Crystal	Symmetry	Case	Method	Remark	Result
Cu(hfac)2 adsorbed on Al-terminated θ-CuAl2(001) precovered with 10.9 H per nm²	-	1.83 nm² cell, hfac: hexafluoroacetylacetonate	rev-vdW-DF2	this method missed its lab check on clean surfaces; the surface itself rearranges; the layer rearranges into a higher form than its reference, and a lower one may exist; it may split as it lands	adsorption energy (negative values indicate binding) -4.78 eV; change in adsorbate binding energy from the clean surface (positive = weakened, negative = strengthened) 1.38 eV
decomposition of MoO(OH)Cl₂* into MoO₂Cl₂* and H* over the Mo/Si-terminated (110) facet of MoSi₂ in its tetragonal phase	-	-	harmonic transition-state theory on optB88-vdW//rev-vdW-DF2	the same calculation in rev-vdW-DF2 missed its lab check on barriers	decadic logarithm of the forward rate coefficient in s⁻¹ at 200 °C 5.5; decadic logarithm of the forward rate coefficient in s⁻¹ at 300 °C 6.8; decadic logarithm of the forward rate coefficient in s⁻¹ at 400 °C 7.7; lg(k_rev/s⁻¹) at 300 °C, site-normalised, unit coverages 5.0
Rh substituting for one Co atom at a depth of 0.9 Å in Co/Si-terminated CoSi(100)	-	-	rev-vdW-DF2	-	signed vertical distance of Rh above the clean slab's top atoms -0.77 Å; off-site relaxation distance of rhodium 0.10 Å; shortest Rh–Si distance 2.40 Å; shortest Rh–Co distance 2.72 Å; Bader net atomic charge Q(Rh) -0.95 e; largest shift in a host atom's position 0.12 Å
ordered AlSb₀.₇₅As₀.₂₅	P4̄3m, No. 215	Cl_Sb, ordered compound, μi set to the pure elements	hybrid DFT (HSE06)	not checked against measurements	formation energy with the Fermi level at midgap 0.72 eV; stable charge state q at midgap EF 0.00 e; charge-state +2 formation energy (EF at the VB maximum) -0.70 eV; charge-state 0 formation energy (EF at the VB maximum) 0.72 eV
amorphous Ga-Zn oxide (Ga:Zn = 1:5)	-	O atom (bonded to 4 Zn; 3.64 Å from the defect) at interstitial H (charge +1; as a hydroxyl; nearest metals Zn at 2.3 Å, Zn at 2.5 Å, Zn at 2.5 Å, Zn at 2.6 Å and Zn at 2.7 Å)	LAK on r²SCAN geometries	such values missed their lab check; a learned potential made the glass	¹⁷O QCC (C_Q) -1.42 MHz
gas-phase dissociation NbF4(OtBu)⁻ → NbF4 + OtBu⁻	-	-	ωB97M-V//ωB97X-D3(BJ)	not checked against measurements	dissociation energy at 0 K 3.76 eV
(111) face of germanium with one hydrogen atom chemisorbed on each outermost atom	-	band of the Ge-H stretch of GeH bonded to three Ge (4 modes per cell) at the reacting site after the step Ge-H* + Hf(NMe2)4 → Ge-Hf(NMe2)3* + HNMe2, cell area 1.2 nm²	r²SCAN+rVV10	the product may have lower forms	harmonic wavenumber of the lowest mode in the band 2007 cm^-1; ω_harm (highest mode of the band) 2029 cm^-1
zinc-blende GaAs	F-43m	Si on As's site next to Si on As's site, charge -1, spin 1/2, about C2v symmetry, nucleus: Si with 4 Ga at 2.38 to 2.44 Å, part of the defect and with the most spin, mean of 2 alike	hybrid DFT (HSE06)	probably depends on the cell's size; the isotropic part lacks core polarization	²⁹Si isotropic hyperfine coupling constant -8.71 MHz; ²⁹Si anisotropic hyperfine parameter b (with A∥ = a + 2b) -20.7 MHz
a free-standing (110) film of 4 cation layers cut from rutile (P42/mnm) GeO2	-	2×1 cell, with 1 × (O added as a peroxide) on each face per 36 Å² cell	r²SCAN+rVV10	not checked against measurements	effective coordination number (ECN) in cation layer 1 from the surface, top and bottom averaged 5.6; effective coordination number (ECN) in cation layer 2 from the surface, top and bottom averaged 6.0
bare Si(100) p(2x2) slab with tilted dimers	-	one impact of a neutral 25 eV Xe atom, incidence: normal, aim offset: 0.1 Å from the highest Si, impact parameters: 0.10 Å (Si, top) and 1.82 Å (Si, 1.4 Å below top), slab: 0 K	r²SCAN molecular dynamics	not checked against measurements; the slab is thin for this impact; not converged with the k-mesh; one trajectory, not a mean	post-relaxation number of broken bonds between the remaining slab atoms 5; new-bond count of the slab between retained atoms, after relaxing 11
In_i at the a-SiO₂/a-InGaZnO₄ interface (model no. 2)	-	0.6 Å from interface 1 in a-SiO₂, bonded to 6 O for q = +3 and to 6 O for q = +1	TASK	one site in one model; a metastable level in HSE06; includes a wider rearrangement of the stack; not converged with the cell's size; the same calculation in HSE06 missed its lab check	(+3/+2) charge transition level above the VBM of amorphous InGaZnO₄ 2.28 eV
W-site-doped 2H-WS₂ (P63/mmc) with an atomic ratio Zr/(W + Zr) of 4.17% (7.7×10²⁰ cm⁻³)	-	layered bulk, neutral dopants in a periodic supercell, undoped r2SCAN+rVV10 lattice parameters, without SOC	TASK on r²SCAN+rVV10 geometries	not checked against measurements; its carriers just fill a band of the ordered array, and might be free in a random alloy	calculated lowest unoccupied minus highest occupied band energy in the doped supercell over the k-point set 0.125 eV
SiH₂I on Ru/Si-terminated RuSi(110) (CsCl type) with 7.2 Cl/nm² precoverage	-	surface cell area 0.97 nm²	optB88-vdW//rev-vdW-DF2	the same calculation in rev-vdW-DF2 missed its lab check on clean surfaces; the surface itself rearranges; the layer rearranges into a higher form than its reference, and a lower one may exist	energy of formation from SiH₄(g), HI(g) and H₂(g) -1.53 eV; change in adsorbate binding energy from the clean surface (positive = weakened, negative = strengthened) 0.74 eV
the reaction CHCOH* → CCOH* + H* on Al/Cu-terminated η2-CuAl(001) (axes b < c < a)	-	-	RPBE//rev-vdW-DF2	-	intrinsic activation energy of the surface step, from the adsorbed reactant 1.98 eV; apparent activation energy relative to the gas-phase reactant -0.08 eV
CHOH on F-precovered Ru(0001) (11.8 F/nm²)	-	surface cell area 1.02 nm²	RPBE//rev-vdW-DF2	the same calculation in rev-vdW-DF2 missed its lab check on clean surfaces	energy of formation from CH₄(g), H₂O(g) and H₂(g) 2.35 eV
monoclinic ZrO2	P21/c	Ga on Zr's site, charge 0, spin 1/2, about C1 symmetry, nucleus: Ga with 6 O at 1.91 to 2.16 Å, part of the defect, 2.16 Å from the atom with the most spin	DD-PBE0 on HSE06 geometries	a lower, rearranged state exists	CQ(⁶⁹Ga) 24.0 MHz; atomic spin population (Voronoi partitioning) -0.007 electrons
reaction Ni(Me-amd)* → Ni* + Me-amd* on Al-terminated Ni2Al3(10-11)	-	Me-amd: N,N'-dimethylacetamidinate	RPBE//rev-vdW-DF2	-	intrinsic activation energy of the surface step, from the adsorbed reactant 0.52 eV
Al3Ir	P63/mmc	free-standing 3.1 nm thick (0001) film, 24 atomic layers, both faces Al-terminated and cut 1.32 Å above the next Al/Ir layer, 300 K, current along [1-100]	PBEsol on rescaled r²SCAN geometries	not checked against measurements	ballistic electrical conductance per unit width with a rigid -0.2 eV shift of the Fermi level 12.5 G₀/nm; ballistic electrical conductance per unit width with a rigid -0.1 eV shift of the Fermi level 12.5 G₀/nm; ballistic electrical conductance per unit width with a rigid +0.1 eV shift of the Fermi level 12.2 G₀/nm; ballistic electrical conductance per unit width with a rigid +0.2 eV shift of the Fermi level 12.6 G₀/nm
clean α-Al₂O₃(11̄02) slab	-	surface Al atom (bonded to 5 O, and to O of the adsorbate; 0.2 Å below the adsorbate-free surface's top heavy atom) beside intact adsorbed MeOH, θ = 0.82 nm⁻²	r²SCAN on r²SCAN+rVV10 geometries	-	ground-state Bader charge of Al 2.51 e; final-state partial charge on Al from Bader analysis, including the charge of the core hole 2.96 e
conversion of adsorbed CH₃CH₂I to adsorbed CH₂CH₂I plus adsorbed hydrogen on Rh(111) covered beforehand by 1.3 hfac per nm²	-	1.57 nm² cell, hfac: hexafluoroacetylacetonate	rev-vdW-DF2	this method missed its lab check on clean surfaces' barriers; further bonds break past the saddle	intrinsic activation energy of the surface step, from the adsorbed reactant 0.77 eV
insertion channel of the gas-phase SiF₂ + RuCl₄ reaction leading to Ru(SiClF₂)Cl₃	-	-	ωB97M-V//ωB97X-D3(BJ)	this method missed its lab check on transition metals' reaction enthalpies; a ground state's spin is unsure	molar reaction enthalpy ΔrH at T = 298 K -265.7 kJ/mol; Gibbs free energy of reaction at 100 °C and 1 bar -203.7 kJ/mol; Gibbs free energy of reaction at 200 °C and 1 bar -186.7 kJ/mol; Gibbs free energy of reaction at 300 °C and 1 bar -169.9 kJ/mol; Gibbs free energy of reaction at 400 °C and 1 bar -153.2 kJ/mol
V_O close to the interface in GeO₂/Ge(001) model 2	-	1.5 Å into the Ge from interface 1, total charge 0, reaction: Ge-Ge + H2 → Ge-H + H-Ge	hybrid DFT (HSE06)	one path at one site in one model; the products have a lower arrangement; not checked against measurements	energy of the transition state relative to the final state 1.34 eV; reaction energy 1.21 eV
Si-Ge bond oxidation in an aqueous medium with H₂SO₅ as the oxidizing agent (SiGe represented by a SiH₂(OH)-GeH₃ cluster)	-	3 extra explicit H2O, preassociated etchant at 1 mol/L, multistep oxidation	ωB97M-V/SMD//B3LYP-D4	this method missed its lab check; no saddle was found, so a constrained structure stands in for it	free energy of activation from the separated reactants to the first transition state at 25 °C (Si–O bond formation with 2 hydrogen transfers) 59.2 kJ/mol
SnO2 (P42/mnm) with Te on 4.17% of the Sn sites (1.1×10²¹ cm⁻³)	-	periodic array of neutral dopants, at the undoped r2SCAN lattice, no spin-orbit coupling	DFT (r2SCAN)	not checked against measurements; one dopant per cell can't show mixed charge states	host-band free-carrier count per dopant 0.00
gaseous In(SH)	-	name: (sulfanyl)indium	binary-encounter-Bethe (BEB) theory on G0W0 levels//ωB97X-D3(BJ)	this method missed its lab check	peak total electron-impact ionisation cross-section 9.41 Å²
anatase TiO2 with 1 La for Ti and 1 P for Ti in 16 formula units	-	lowest arrangement found, stress-free, space group P1	r²SCAN+rVV10	not checked against measurements	mean Ti–X distance (X = bonded atom) 1.936 Å; CN_eff(Ti) 5.6; mean La–X distance (X = bonded atom) 2.309 Å; CN_eff(La) 5.4; mean P–X distance (X = bonded atom) 1.549 Å; CN_eff(P) 4
a-HfO₂ (6.7 OH/nm²)	-	surface Hf atom (bonded to 6 O, and to N of the adsorbate; 3.2 Å below the adsorbate-free surface's top heavy atom) beside intact adsorbed MeNH2, θ = 0.84 nm⁻²	r²SCAN ΔSCF on r²SCAN+rVV10 geometries	its lab check passed, but had no case like this; one small patch, and a learned potential made the glass; its calibration, in a metal, may not carry over; less sure for a transition metal in a compound	binding energy Eb of the hafnium 4f7/2 level with respect to the vacuum level of the surface without adsorbates (calibrated to one measured line) 20.74 eV
ordered Ga₀.₇₅Al₀.₂₅P	P4̄3m, No. 215	As_Al, alloy with an ordered atomic arrangement	DD-RSH-CAM	a charge may not be stable	q_min (lowest stable charge state) -1 e
wurtzite gallium mononitride	P6₃mc, No. 186	Feᵢ, charge state +3, 5 unpaired electrons, free-carrier scattering neglected, defect concentration 1 × 10²⁰ cm⁻³, directionally averaged	r²SCAN + T-matrix and Boltzmann transport	this method missed its lab check on dopants that give free carriers; the defect's scattering is probably a little low; leaves out scattering by the defect's spin or reorientation	κL (300 K, boundary MFP 20 nm) 13.5 W/m·K; κL (300 K, boundary MFP 100 nm) 25.9 W/m·K; κL (300 K, boundary MFP 1000 nm) 48.4 W/m·K
protolytic elimination of CH₄ from Si(CH₃)₃(OH) + H₂O to form Si(CH₃)₂(OH)₂ in the gas phase	-	-	ωB97M-V//ωB97X-D3(BJ)	-	molar reaction enthalpy ΔrH at T = 298 K -116.1 kJ/mol; Gibbs free energy of reaction at 100 °C and 1 bar -110.7 kJ/mol; Gibbs free energy of reaction at 200 °C and 1 bar -109.1 kJ/mol; Gibbs free energy of reaction at 300 °C and 1 bar -107.4 kJ/mol; Gibbs free energy of reaction at 400 °C and 1 bar -105.7 kJ/mol
(001) face of tetragonal SrTiO₃, SrO-terminated and hydroxylated, with 3.3 OH bridging pairs of Sr and 3.3 lattice OH per nm²	-	etch step *Ti + *OH + HF(g) + NH3(g) → *Ti-F + H2O(g) + NH3(g) (HF turning OH into H2O, with NH3 as the proton's relay, with its F going to Ti), 1.21 nm² surface cell	HSE06-D3(BJ)//r²SCAN+rVV10	not checked against measurements; a higher saddle may lie on the way; the saddle covers only a later part of the step; the surface is metastable, as it has a lower form	forward activation energy, relative to the initial state (IS) 1.21 eV; TS energy relative to separated reactants -1.07 eV
reaction Ir(hfac)(CO)2* → Ir(CO)2* + hfac* on Ir(211) precovered with 2.2 B per nm²	-	1.82 nm² cell, hfac: hexafluoroacetylacetonate	rev-vdW-DF2	this method missed its lab check on clean surfaces' barriers; DFT didn't follow the whole path	intrinsic activation energy of the surface step, from the adsorbed reactant 0.85 eV; apparent activation energy relative to the gas-phase reactant -2.50 eV